Simulation summary

According to r2SCAN, Na2MgAl2SiO4(PO4)2 (I41/acd) has a shear modulus μ of 92 GPa and a Young modulus of 229 GPa.
At the r2SCAN level, Cs3WAsSe3 (Pnma) shows a K_0 of 14 GPa.